Computed values

Rb2C2 (space group Pnma) was studied in r2SCAN meta-GGA, where its gap slope with pressure equals 28.5 meV/GPa, its theoretical gap slope with log volume equals -0.56 eV, its theoretical least direct gap slope with log volume equals 0.15 eV and its hydrostatic bulk modulus equals 19.7 GPa.

Within r2SCAN meta-GGA, SrLaCuAlO5 (space group Pbcm) is found to have a gap slope with pressure of 0.7 meV/GPa, a theoretical gap slope with log volume of -0.07 eV, a theoretical least direct gap slope with log volume of -0.56 eV, a log moment slope with log volume of 0.13 and a hydrostatic bulk modulus of 104 GPa.

Within r2SCAN meta-GGA, BaAgSe₂O₈ (space group P1̄, #2) is found to have a gap slope with pressure of -3.2 meV/GPa, a theoretical gap slope with log volume of 0.14 eV, a log moment slope with log volume of 0.07 and a hydrostatic bulk modulus of 43.1 GPa.

Within r2SCAN+U, Co₃Fe₄P₆O₂₄ (space group P1̄, #2) is found to have a gap slope with pressure of -15.5 meV/GPa, a theoretical gap slope with log volume of 1.88 eV, a theoretical least direct gap slope with log volume of 1.96 eV, a log moment slope with log volume of 0.06 and a hydrostatic bulk modulus of 121 GPa.